GaFe$_{6}$ (space group R$\bar{3}$m), (0001)-oriented surface, t$_{film}$ = 5.7 Å
functional: r2SCAN
surface energy: 2.9 J/m2

PdSr$_{3}$P$_{4}$ (space group Immm)
functional: SevenNet-0 (machine-learned potential)
lowest optical phonon at the zone centre (negative if imaginary): -32.62 cm⁻¹

VNbTa$_{3}$ (space group C2/m), (010)-oriented surface, t$_{film}$ = 4.5 Å
functional: r2SCAN
surface energy: 2.5 J/m2

VTiC (space group I$\bar{4}$2d), (110)-oriented surface, t$_{film}$ = 9.7 Å
functional: r2SCAN
mean distance to the nearest neighbour: 2.032 Å
distance between the film's outermost nuclei: 8.922 Å
shortest distance between two atoms: 1.972 Å

Ga$_{2}$CoIr$_{2}$FeHf$_{2}$ (space group P$\bar{4}$m2)
functional: r2SCAN
remark: doubtful
density of states within about 0.4 eV of the Fermi level: 0.279 states/eV per atom
spin polarisation near the Fermi level: 4.51 %
largest spin moment on one atom: 1.412 μB

TiScMgS$_{4}$ (space group Imma), Sn dopant on a Ti site (Sn$_{\mathrm{Ti}}$), 1-in-4 replacement
functional: r2SCAN
lattice constant a: 7.525 Å
lattice constant b: 7.488 Å
lattice constant c: 10.55 Å
mean distance from the doped site to its 6 nearest neighbours: 2.672 Å
change in volume per atom: 2.152 %

NiCoTiZrGe$_{2}$ (space group Pm)
functional: r2SCAN
density: 7.633 g/cm³
mean distance to the nearest neighbour: 2.469 Å
lattice constant a: 6.407 Å
lattice constant b: 3.813 Å
lattice constant c: 7.160 Å
β of the conventional cell: 90.07 °

AuSn (space group P4/mmm), (110) surface, 9.7 Å film
functional: r2SCAN
surface energy: 0.4 J/m2